Calculated properties

PBEsol at r2SCAN's lattice run on wurtzite AlN (space group P63mc), C on Al's site, charge +2, Cs symmetry, local vibrational mode: the 3rd highest of 3, mostly of atoms other than the defect's C (remark: may lie within the host's longitudinal optical band) finished: harmonic wavenumber ν̃ = 929 cm⁻¹
r2SCAN+rVV10 run on bare anatase TiO2(101), band of the Mo-O stretch of O bonded to Mo and Ti (one mode per cell) at the reacting site after the step MoO2Cl2 → MoO2Cl* + Cl*, 1.2 nm² surface cell (remark: such values missed their lab check in r2SCAN+rVV10; the product may have lower forms) finished: band position (harmonic approximation) = 881 cm⁻¹
rev-vdW-DF2 run on hydroxylated α-cristobalite SiO2(101) (single silanols, 4.9 OH/nm²), band of the twist of CH2 bonded to two C (mixed with the wag of CH2 bonded to two C; the higher in wavenumber of 2 such; one mode per cell) at the reacting site after the step Ru(chd)(CO)3 → Ru(chd)(CO)2* + CO (chd = 1,3-cyclohexadiene), 1.6 nm² surface cell (remark: such values missed their lab check in r2SCAN+rVV10; the product may have lower forms) finished: band position (harmonic approximation) = 1219 cm⁻¹
rev-vdW-DF2 run on (0001)-oriented β-Si3N4 with 6.0 NH2 and 6.0 NH surface species per nm², band of the bend of CH bonded to two C (mixed with the C-C stretch of CH bonded to two C; the 4th highest in wavenumber of 9 such; one mode per cell) at the reacting site after the step N-H* + SiPh(OMe)3 → N-SiPh(OMe)2* + MeOH, 1.5 nm² surface cell (remark: such values missed their lab check in r2SCAN+rVV10; the product may have lower forms) finished: band position (harmonic approximation) = 1068 cm⁻¹